DFT results

crystal	space group	system	method	result
monoclinic HfO2	P21/c	Ba on Hf's site next to interstitial Cu, charge 0, spin 1/2, about C1 symmetry, nucleus: O with 1 Cu at 1.93 Å and 3 Hf at 2.13 to 2.21 Å, 1.93 Å from the atom with the most spin	DD-PBE0 on HSE06 geometries	isotropic ¹⁷O hyperfine coupling a -33.8 MHz; axial ¹⁷O hyperfine coupling b (A∥ = a + 2b) -18.0 MHz; quadrupole coupling eQVzz/h of ¹⁷O -3.15 MHz; net spin on the atom (in its Voronoi cell) 0.099 electrons
sapphire (alumina)	-	defect pair of a Ga-for-Al substitution and a Mg-for-Al substitution, charge +1, spin 1, about C1 symmetry, nucleus: O with 4 Al at 1.88 to 2.05 Å, 7.2 Å from the atom with the most spin	HSE06	isotropic ¹⁷O hyperfine coupling a -11.5 MHz; axial ¹⁷O hyperfine coupling b (A∥ = a + 2b) -15.4 MHz; net spin on the atom (in its Voronoi cell) 0.180 electrons; net s spin on the atom (in its PAW sphere) 0.004 electrons; net p spin on the atom (in its PAW sphere) 0.158 electrons